Computed values

GaAs (F-43m) with Y on 3.12% of the Ga sites (6.9×10²⁰ cm⁻³), periodic array of neutral dopants, at the undoped r2SCAN lattice, no spin-orbit coupling; TASK on r2SCAN geometries (remark: not checked against measurements); height of the L valley above the bottom of the conduction band in the pure host: 0.337 eV; doping-induced shift of the L valley relative to the conduction band edge: 0.015 eV
GaAs:Sc (F-43m, N_Sc = 6.9×10²⁰ cm⁻³, 3.12% of Ga sites), periodic array of neutral dopants, at the undoped r2SCAN lattice, no spin-orbit coupling; TASK on r2SCAN geometries (remark: not checked against measurements); height of the L valley above the bottom of the conduction band in the pure host: 0.337 eV; doping-induced shift of the L valley relative to the conduction band edge: -0.001 eV